DFT results

Task: estimate the DFT-r2SCAN result for GeNb3Si3Ta [Pm] (uniaxial [001] strain of +2.4%).
Answer: a-axis lattice constant 4.990 Å, unit-cell edge length b 3.352 Å, lattice parameter c 7.826 Å, density ρ 7.821 g/cc, ⟨d_NN⟩ 2.590 Å and smallest first-neighbour distance of tantalum 2.609 Å

Task: estimate the DFT-r2SCAN result for Ag2CuSn [P3m1] (at 6 GPa).
Answer: a-axis lattice constant 3.002 Å, lattice parameter c 26.32 Å, density ρ 9.652 g/cc, ⟨d_NN⟩ 2.705 Å, smallest first-neighbour distance of tin 2.702 Å and maximum first-shell bond length around tin 3.018 Å

Task: estimate the DFT-PBEsol result for MgO2Zn [P-4m2].
Answer: a-axis lattice constant 3.248 Å, lattice parameter c 4.481 Å, density ρ 4.274 g/cc and ⟨d_NN⟩ 1.971 Å

Q: What does DFT-PBE give for La3O6Y [Cm]?
A: The a-axis lattice constant is 13.87 Å, the unit-cell edge length b is 3.902 Å, the lattice parameter c is 6.680 Å, the density ρ is 6.274 g/cc, the ⟨d_NN⟩ is 2.349 Å and the β (conventional cell) is 118.2 degrees.

Task: estimate the PBE+D3(BJ) result for ReMoS2Te2 [P3m1].
Answer: a-axis lattice constant 3.276 Å, lattice parameter c 12.84 Å, density ρ 8.370 g/cc, ⟨d_NN⟩ 2.503 Å, smallest first-neighbour distance of sulfur 2.362 Å and maximum first-shell bond length around sulfur 2.408 Å

Q: What does DFT-PBEsol give for BaSrRu2O6 [Fm-3m] (-1% biaxial strain in the (111) plane)?
A: The a-axis lattice constant is 7.870 Å, the density ρ is 7.130 g/cc, the ⟨d_NN⟩ is 2.127 Å, the smallest first-neighbour distance of oxygen is 1.967 Å, the maximum first-shell bond length around oxygen is 1.968 Å and the (111) out-of-plane strain is 0.889 %.

Q: What does PBE+D3(BJ) give for SSe3Zr2 [Cm] (under biaxial strain of -0.5% in the (100) plane)?
A: The a-axis lattice constant is 13.54 Å, the unit-cell edge length b is 3.690 Å, the lattice parameter c is 6.380 Å, the density ρ is 5.330 g/cc, the ⟨d_NN⟩ is 2.610 Å and the smallest first-neighbour distance of zirconium is 2.546 Å.

Task: estimate the DFT-PBE result for O6Pb2TaY [P4/mmm] (at 12 GPa).
Answer: a-axis lattice constant 4.120 Å, lattice parameter c 8.228 Å, density ρ 9.276 g/cc and ⟨d_NN⟩ 2.160 Å